Computed values

r²SCAN run on Ni6ZnAl [P-6m2, #187] finished: shortest Ni–Ni bond length = 2.46 Å, nearest-neighbour Ni–Al distance = 2.50 Å, nearest-neighbour Ni–Zn distance = 2.50 Å
r²SCAN run on Yb3Ge5 [P-62m, #189] finished: ytterbium 5d density of states at the Fermi energy per eV per ytterbium atom = 0.29, ytterbium 4f density of states at the Fermi energy per eV per ytterbium atom = 1.11, germanium 4s density of states at the Fermi energy per eV per germanium atom = 0.023, germanium 4p density of states at the Fermi energy per eV per germanium atom = 0.21
r²SCAN+U run on BaV2F7 [P2_1/c, #14] finished: nearest-neighbour V–F distance = 1.94 Å, nearest-neighbour Ba–F distance = 2.61 Å
r²SCAN run on Mg4Ag2Al [R-3m] finished: DOS at the Fermi level = 0.32 per eV per atom
r²SCAN run on Sc4AuZn3 [P4/mmm, #123] finished: Bader volume averaged over Sc sites = 12.0 Å³, Bader volume averaged over Au sites = 28.4 Å³, Bader volume averaged over Zn sites = 24.4 Å³
r²SCAN run on Y2RuCu3Ga4 [P-4m2] finished: shear modulus of elasticity = 50.6 GPa, Young modulus = 132 GPa, Poisson ratio (ν) = 0.31, mass density = 7.35 g/cm3, incompressibility K = 114 GPa, elastic anisotropy (universal index) = 0.32
r²SCAN run on Zr4InBiN2 [P-6m2, #187] finished: elastic constant C11 = 163 GPa, elastic constant C12 = 106 GPa, elastic constant C13 = 124 GPa, elastic constant C33 = 193 GPa, elastic constant C44 = 76.6 GPa
r²SCAN run on Ba2Mg12Zn5 [R-3m] finished: (ρλ)_max (worst transport axis) = 22.7 ×10⁻¹⁶ Ω m²